Simulation summary

Q: What does transition-state theory on rev-vdW-DF2//r²SCAN+rVV10 (no better than guessing on published processes) give for the initial uptake of (1-ethyl-1,4-cyclohexadiene)(ethylbenzene)ruthenium after the inhibitor butanethiol (100 Pa; a layer with a one-molecule gap in each cell wherever it stays) on bare TiN(100) against amorphous SiO2 terminated by 4.1 OH per nm² (gas-phase precursor at a pressure of 10 Pa) (remark: this method missed its lab check on sticking probabilities; first steps on ideal surfaces, not a film's selectivity; one patch of a glass that a learned potential made; the limits are for a further step that takes 1 s or no time; the reference surface relaxed to a lower form; the slab has a lower form; this approach missed its lab check on selectivity; uptake on SiO2 is rough; uptake on TiN(100) may be too low)?
A: The lower limit of log10 of the uptake rate on TiN(100) over that on SiO2 at 150 °C is -54.0, the lower limit of log10 of the uptake rate on TiN(100) over that on SiO2 at 250 °C is -43.7, the lower limit of log10 of the uptake rate on TiN(100) over that on SiO2 at 350 °C is -36.5, the upper limit of the common logarithm of the ratio of the uptake rate on the (100) surface of TiN to that on SiO2 at 150 °C is -47.9, the upper limit of the common logarithm of the ratio of the uptake rate on the (100) surface of TiN to that on SiO2 at 250 °C is -35.9 and the upper limit of the common logarithm of the ratio of the uptake rate on the (100) surface of TiN to that on SiO2 at 350 °C is -29.3.